DFT results

Calculations on the reaction Ir(EtCp)(chd)* → Ir(cyclo[CH2CHCHCHCHCH])(EtCp)* + H* on Ir(211) precovered with 7.7 NH per nm² (1.82 nm² cell, chd: 1,3-cyclohexadiene) with optB88-vdW//rev-vdW-DF2 (remark: the same calculation in rev-vdW-DF2 missed its lab check on clean surfaces' barriers; it binds differently on the clean surface; the clean surface's value is doubtful) yield an E$_{TS}$(covered) − E$_{TS}$(clean), both relative to the gas phase of 3.69 eV.
With DD-r2SCAN, we obtain for a defect pair of a substitutional Hf impurity at the Si site and interstitial Cu ($\mathrm{Hf_{Si}}$–$\mathrm{Cu_{i}}$) in quartz (SiO$_{2}$) [P3$_{2}$21] (in its lowest form at each charge) (remark: not checked against measurements) a defect relaxation volume in charge state +1 at E$_{F}$ = E$_{VBM}$ of 28.9 Å3, a defect relaxation volume in charge state +1 at E$_{F}$ = E$_{CBM}$ of 49.5 Å3, a change in formation energy per unit tensile biaxial strain in the (001) plane for charge state +1 with the Fermi level at the valence band maximum of -134 meV/%, a rate of change of the formation energy with uniaxial-stress tensile strain along [100], q = +1, Fermi energy at the valence band edge, lowest value over orientations of -91 meV/% and a maximum strain derivative of the defect formation energy over orientations, uniaxial tension along [100], charge state +1, Fermi level at the VBM of 10 meV/%.
Calculations on a substitutional Hg impurity at the Si site ($\mathrm{Hg_{Si}}$) in zincblende SiGe [F-43m] (an ordered alloy, charge 0, spin 1, about C3v symmetry, nucleus: Ge with 4 Si at 2.40 to 2.41 Å, 3.83 Å from the atom with the most spin, mean of 6 alike) with r2SCAN on HSE06 geometries (remark: the ground state is unsure) yield a N↑ − N↓ in the atom's Voronoi cell of 0.032 electrons.
With DFT (r2SCAN), we obtain for decohesion between adjacent (11-20) planes in hexagonal MoP [P-6m2] (WC-type structure, cut between atomic planes 1.62 Å apart, with Mo and P outermost on both sides) (remark: not checked against measurements; r2SCAN probably overstates the clean faces' magnetism) a rigid W$_{sep}$ (both faces together, unrelaxed) of 5.66 J/m^2, a peak tensile stress in unrelaxed cleavage of 40.7 GPa, a separation δ at maximum traction of 0.6 Å and a rigid separation energy per cut bond of 1.58 eV.
With ωB97M-V/C-PCM//B3LYP-D4 with no outer waters, we obtain for the aqueous equilibrium [MoO3(OH)]⁻ + C6H6O3 ⇌ [MoO3(C6H5O3)(H2O)]⁻ (ligand, in any protonation state: maltolate) (remark: not checked against measurements, and ωB97M-V/SMD's mean absolute error on binding constants is 9.3 log units) a base-10 logarithm of the equilibrium constant at 25 °C of -1.9.
With LAK on r2SCAN geometries, we obtain for a hydroxyl's H at interstitial H (charge +1) in amorphous InGaZnO4 of low density (5.24 g/cm³) (remark: such values missed their lab check, which had only other elements; a learned potential made the glass; some sites aren't minima in HSE06; some sites include a lasting rearrangement of the glass) an arithmetic mean of the ²H C_Q magnitudes at the 5 sites where the O carrying the H is bound to 1 In and 1 Ga of 0.274 MHz and a ²H quadrupole coupling constant magnitude C_Q averaged over the 3 sites where the parent O is coordinated by 3 Zn of 0.270 MHz.
Calculations on an O atom (bonded to 2 Si at 1.60 to 1.61 Å with an angle of 155°; 5.3 Å from the defect's centre; 6.1 Å into the amorphous SiO2 from the other interface) at an O vacancy (charge +1; spin moment 1 μB; 4.6 Å into the amorphous SiO2 from the interface) in a stack of SiO$_{2}$ layer on the 4H-SiC(1-100) surface with hybrid DFT (HSE06) (remark: one small model of the interface; atoms move off their sites) yield a ground-state IAO charge of O of -0.93 e.
With r2SCAN ΔSCF on r2SCAN+rVV10 geometries, we obtain for a C atom (bonded to 3 H and N; one of 2 alike) of intact adsorbed HNMe2 on distorted form of the adsorbate-free c-TaN(100) surface (coverage 0.65 per nm²) (remark: its lab check passed, but had no case like this; the thin slab distorts; the surface is metastable, as it has a lower form; the slab is probably too thin, so it may be 0.4 eV off) an E$_{B}$(C 1s) (E$_{F}$ = 0, calibrated to one experimental line) of 287.02 eV.
With PBE0-D3(BJ)//ωB97X-D3(BJ), we obtain for the vapor-phase ligand metathesis of CrO$_{2}$Cl$_{2}$ with AlH(CH$_{3}$)$_{2}$ giving CrH(O)$_{2}$Cl and Al(CH$_{3}$)$_{2}$Cl (remark: not checked against measurements; one step's saddle wasn't found in DFT) a H(TS) − ΣH(isolated starting reactants) at 298 K for step 1 of 2 on the singlet path of -20.7 kJ/mol.
With r2SCAN ΔSCF, we obtain for the nearest metal to an H on metal at interstitial H (charge -1) in amorphous multicomponent oxide with In, Ga and Zn cations in a mole ratio of 4:1:1 (remark: not checked against measurements; a learned potential made the glass; without the cell's charged background, about 0.2 eV higher per unit of positive charge; some sites include a lasting rearrangement of the glass; most sites probably have a lower form) a mean Zn 2p core-level binding-energy shift over 10 Zn sites (relative to the Zn mean in the defect-free film) of 0.03 eV, a lower end of the range of Zn 2p binding-energy shifts ΔE$_{b}$ at 10 Zn sites (zero at the Zn mean of the film without defects) of -0.26 eV, an E$_{b}$(Zn 2p, highest of 10 Zn sites) − E$_{b}$(Zn 2p, defect-free film mean) of 0.35 eV, a ΔE$_{B}$(Zn 2p) averaged over the 7 sites with a first coordination shell of 3 O and 1 H, measured from the mean Zn value in the film without defects of -0.04 eV and a ΔE$_{B}$(Zn 2p) averaged over the 3 sites with a first coordination shell of 4 O and 1 H, measured from the mean Zn value in the film without defects of 0.18 eV.
Calculations on a defect pair of a substitutional S impurity at the O site and a substitutional S impurity at the O site ($\mathrm{S_{O}}$–$\mathrm{S_{O}}$) in baddeleyite-type HfO$_{2}$ (charge +1, spin 1/2, on the O site with 3 Hf at a mean 2.08 Å and the O site with 3 Hf at a mean 2.08 Å, about C1 symmetry, nucleus: O with 4 Hf at 2.14 to 2.26 Å, 2.97 Å from the atom with the most spin) with hybrid DFT (HSE06) (remark: this charge is never the stable one) yield a ¹⁷O principal hyperfine coupling constant (smallest in magnitude) of -7.14 MHz, a principal component of A(¹⁷O) with the second-largest magnitude of -7.17 MHz, a ¹⁷O HFC principal value A$_{ii}$ (greatest in magnitude) of -14.6 MHz and a core correction A$_{1c}$ to the ¹⁷O Fermi-contact hyperfine coupling of 1.84 MHz.
Calculations on a substitutional Ag impurity at the Sr site ($\mathrm{Ag_{Sr}}$) in cubic SrTiO$_{3}$ with hybrid DFT (HSE06) (remark: a further charge may be stable) yield a maximum stable charge state, q$_{max}$ of 3 e and a lowest value of q among the stable charge states of -1 e.
With HISS, we obtain for F-doped amorphous In-Ga-O (one F_O, In:Ga = 1:2) (at an O site originally bonded to Ga at 1.88 Å, Ga at 1.94 Å, Ga at 2.03 Å, Ga at 2.07 Å) (remark: a learned potential made the glass; not checked against measurements; one site in one model) a Fermi level, counted upwards from the conduction band minimum, at which the ion takes two electrons and parts into a neutral O vacancy and a distant ion (charge +1) of 0.05 eV.
Calculations on an intermediate of the gas-phase ligand exchange Ni(Me-amd)2 + BH3 → NiH(Me-amd) + BH2N(C(CH3)(NCH3))(CH3) (singlet, with both the old and the new bonds; Me-amd: N,N'-dimethylacetamidinate) with PW6B95-D3(BJ)//ωB97X-D3(BJ) (remark: not checked against measurements; spin-contaminated) yield a ΔH(298 K) relative to separated reactants of -221.6 kJ/mol.
Calculations on an N atom (in C4H12N2Ti; bonded to 2 C and Ti) of the adsorbed product of the step Ti(NMe2)3* → Ti(NMe2)2* + NMe2* (earlier: Ti(NMe2)4 dissociates at its bond to NMe2) on clean W(110) (coverage 0.88 per nm²) with r2SCAN on r2SCAN+rVV10 geometries (remark: the product may have lower forms) yield a ground-state QTAIM charge of N of -1.28 e.
With HSE06 on r2SCAN geometries, we obtain for a Zn atom (bonded to 4 O; 2.44 Å from the defect) at interstitial H (charge +1; as a hydroxyl; nearest metals Zn at 2.2 Å, Zn at 2.4 Å, Zn at 2.4 Å, Zn at 2.7 Å and In at 2.7 Å) in amorphous indium-zinc oxide (1:5 In:Zn) (remark: such values missed their lab check; a learned potential made the glass; includes a lasting rearrangement of the glass) a C_Q(⁶⁷Zn) of -15.3 MHz.
Calculations on an O atom (neighbours Zn at 1.88 Å (which has 4 O), Zn at 1.90 Å (4 O), Zn at 1.90 Å (4 O)) in amorphous Ga-Zn oxide (Ga:Zn = 1:5) (defect-free, quenched sample 5, 1 eV broadening, energy scale calibrated to ZnO's measured peak) with LAK with a full core hole on r2SCAN geometries (remark: not checked against measurements; a learned potential made the glass) yield an O K-edge absorption intensity at the top of peak 1 of 3 (as a cross section) of 0.80 Mb, a σ$_{abs}$ at O K-edge peak 2 of 3 of 0.80 Mb and an O K-edge absorption cross section at the 3rd of 3 peaks of 0.46 Mb.
Calculations on hexagonal 2H-MoTe$_{2}$ (P63/mmc) with Mo sites 4.17% occupied by Hf (5.4×10²⁰ dopants/cm³) (bulk layered crystal, periodic array of neutral dopants, at the undoped r2SCAN+rVV10 lattice, site symmetry mm2, no spin-orbit coupling) with LAK on r2SCAN+rVV10 geometries (remark: not checked against measurements; another form is close in energy, and other methods may prefer it; other states lie between the host-like edges) yield a calculated ΔE$_{g}$ on doping (host-like band edges) of -0.050 eV.
Calculations on the surface reaction MoO$_{2}$I$_{2}$_ads → MoOI$_{2}$_ads + O_ads on Mo(321) with 5.4 × 10¹⁴ cm⁻² of preadsorbed Si (1.11 nm² cell) with harmonic transition-state theory on optB88-vdW//rev-vdW-DF2 (remark: the same calculation in rev-vdW-DF2 missed its lab check on clean surfaces' barriers; it may split as it lands; may be too fast, as any rise to the separated fragments isn't counted) yield a log10 of the forward rate constant in s⁻¹ at 200 °C of 9.4, a log10 of the forward rate constant in s⁻¹ at 300 °C of 10.0 and a log10 of the forward rate constant in s⁻¹ at 400 °C of 10.4.
With r2SCAN+rVV10//rev-vdW-DF2, we obtain for the SiH$_{4}$* → SiH$_{3}$* + H* elementary reaction on Si-terminated PtSi ((011) facet, axes b < a < c) with an Cl precoverage of 6.3 per nm² (1.58 nm² cell) (remark: the same calculation in rev-vdW-DF2 missed its lab check on clean surfaces' barriers; the surface itself rearranges; it binds differently on the clean surface) an E$_{TS}$(covered) − E$_{TS}$(clean), both relative to the gas phase of 0.13 eV.
With LC-ωPBE-D3(BJ)/SMD//B3LYP-D4, we obtain for the aqueous cleavage of the Sc-N bond of Sc(OH)F(H2O)-NHSc(OH)2(H2O) (a cluster model of ScN) by H3PO4 (3 further explicit waters, etchant at 1 mol/L, an alternative to the lowest path found, a path on which the metal first binds the new group) (remark: this method missed its lab check; the metal has fewer neighbors than in many solids, so may react far more easily than its film; the metal may hold too few waters; ωB97M-V's barriers on metals are below measured ones; forms with a further bridge, which can be much lower, were left out) a ΔG‡(25 °C, largest rise from reactants or any earlier minimum) of 56.9 kJ/mol.
With RPBE, we obtain for Ru on the W site at the coincidence interface between tetragonal WSi$_{2}$(110) and Ta-terminated TaN(0001) in the WC structure (one solute atom per 0.71 nm², matched at 4:9 surface cells, rotated by 0.2°, TaN strained by 3.1% and 2.3%) (remark: the same calculation in r2SCAN missed its lab check; an idealized interface, with no sites tried inside the TaN; the conductor would break within itself first) a solute-induced change in the work of separation per solute atom in the Rice-Wang model, solute on the TaN side after fracture (negative = embrittling) of 1.48 eV.
Calculations on the elementary step *SiBrCl → *SiCl + *Br over Sc/Si-terminated ScSi(010) (lattice parameters ordered c < a < b) with rev-vdW-DF2 (remark: this method missed its lab check; the saddle is mainly another motion than the bond's breaking) yield an E$_{a}$ from the adsorbed reactant of 0.00 eV.
Calculations on a Ga atom (bonded to 1 O at 1.85 Å and 2 As at 2.35 to 2.40 Å; 0.0 Å from the defect's centre; 1.1 Å into the GaAs from the interface) at a Ga dangling bond (backed by two As and one O) (charge +1; 1.1 Å into the GaAs from the interface) in a stack of Al$_{2}$O$_{3}$ on the Ga-terminated GaAs(001) surface with PBEsol ΔSCF on HSE06 geometries (remark: atoms' shifts narrowly missed their lab check; one small model of the interface) yield a Ga 2p binding energy shift referenced to the average in the interior of defect-free GaAs of 0.75 eV, an initial-state term of the Ga 2p XPS chemical shift, measured from the mean peak position within the GaAs layer of the defect-free model of 0.49 eV and a final-state contribution to the Ga 2p binding-energy shift relative to the mean line inside defect-free GaAs of 0.26 eV.